DFT results

zirconium carbosulfide MAX phase (P63/mmc), neutral Va_Zr defect, calculated in a cell of 32 atoms by LDA -> density of states within about 0.4 eV of the Fermi level 0.256 states/eV per atom
rhombohedral ordered Hf0.6Ti0.4N (R-3m), neutral Va_Hf defect (site 2 of 2), calculated in a cell of 40 atoms by PBEsol -> density of states within about 0.4 eV of the Fermi level 0.347 states/eV per atom
L12 Fe3Ni (Pm-3m) by PW91 -> density of states within about 0.4 eV of the Fermi level 1.256 states/eV per atom, spin polarisation near the Fermi level -34.63 %, largest spin moment on one atom 2.487 μB
rhombohedral Mg2Cu3Zn (R-3m) by PBE (remark: doubtful: the average over energy may be far from the value at the Fermi level itself, and can even change the other way) -> density of states within about 0.4 eV of the Fermi level 0.390 states/eV per atom